First-principles data

PtPd4Cu4 (space group I4/mmm), (001) surface, 5.6 Å film by r²SCAN => γ_surf 1.8 J m⁻²
AlCo2Fe2(0001) surface (space group R-3m, rhombohedral), 12.3 Å film by TM (remark: doubtful: it includes the strain energy of another functional's geometry) => γ_surf 3.1 J m⁻²
GeTaW(10-10) surface (space group P-62m, hexagonal), 12.2 Å film by HSE (remark: doubtful: it includes the strain energy of another functional's geometry) => γ_surf 2.7 J m⁻²
Ni2SeY2(10-11) surface (space group R-3m, rhombohedral), 13.4 Å film by PET-OMat-S (machine-learned potential) => γ_surf 1.2 J m⁻²
Heusler GaNi2V(110) surface, 8.1 Å film by PET-OMat-S (machine-learned potential) => γ_surf 1.8 J m⁻²
CaO6V2(010) surface (space group C2/c, monoclinic), 9.8 Å film by HSE => γ_surf 0.5 J m⁻²
ordered Ga0.4Al0.6P0.8As0.2(010) surface (space group Imm2, orthorhombic), 5.8 Å film by GGA-PBEsol => γ_surf 1.0 J m⁻²
AgCu(100) surface (space group P4/nmm, tetragonal), 7.1 Å film by EAM (force field) => γ_surf 1.2 J m⁻²
BaCu2P2(100) surface (space group I4/mmm, tetragonal), 7.9 Å film by HSE (remark: doubtful: it includes the strain energy of another functional's geometry) => γ_surf 0.6 J m⁻²
IrV5(100) surface (space group Cmmm, orthorhombic), 4.3 Å film by r²SCAN => γ_surf 2.9 J m⁻²
Fe2GaMn(110) surface (space group Fm-3m, cubic), 7.9 Å film by MACE-MPA-0 (machine-learned potential) (remark: not the ground state) => γ_surf 1.7 J m⁻²
BrCl3Cs2Sn(100) surface (space group I4mm, tetragonal), 8.2 Å film by MACE-MPA-0 (machine-learned potential) => γ_surf 0.2 J m⁻²
CaMg5Pt6(010) surface (space group Cmmm, orthorhombic), 19.1 Å film by GGA-PBEsol => γ_surf 1.6 J m⁻²
Pd5Rh(101) surface (space group P4/mmm, tetragonal), 10.6 Å film by r2SCAN+SOC (remark: doubtful: it includes the strain energy of another functional's geometry) => γ_surf 1.9 J m⁻²
BaBi2CaZn(100) surface (space group Cmc2_1, orthorhombic), 7.1 Å film by HSE => γ_surf 0.6 J m⁻²
Ag3LaSb2(10-10) surface (space group P-3m1, trigonal), 8.0 Å film by mBEEF (remark: doubtful: it includes the strain energy of another functional's geometry) => γ_surf 0.7 J m⁻²
AsCdGeP(010) surface (space group Cc, monoclinic), 16.5 Å film by GGA-PBEsol => γ_surf 0.6 J m⁻²
Co8Cu(001) surface (space group I4/mmm, tetragonal), 5.2 Å film by SevenNet-l3i5 (machine-learned potential) => γ_surf 2.5 J m⁻²
ordered Sn0.4Ge0.6Te(010) surface (space group Cm, monoclinic), 6.4 Å film by HISS (remark: doubtful: it includes the strain energy of another functional's geometry) => γ_surf 0.3 J m⁻²
Ba4CuIrZn2(11-20) surface (space group P-6m2, hexagonal), 4.4 Å film by HSEsol (remark: doubtful: it includes the strain energy of another functional's geometry) => γ_surf 0.5 J m⁻²
Na2CdSiSe4 (space group I-42m), (100) surface, 11.2 Å film by GGA-PBEsol => γ_surf 0.2 J m⁻²
Zr4NbZn5 (space group P4/mmm), (110) surface, 4.8 Å film by PET-MAD-S 1.6 (machine-learned potential) => γ_surf 1.8 J m⁻²
fluorite-type Al2Pt(311) surface (space group Fm-3m, cubic), 14.2 Å film by MACE-MPA-0 (machine-learned potential) => γ_surf 1.5 J m⁻²
BaZn2Bi2 (space group P-3m1), (10-11) surface, 10.8 Å film by optPBE-vdW (remark: doubtful: it includes the strain energy of another functional's geometry) => γ_surf 0.3 J m⁻²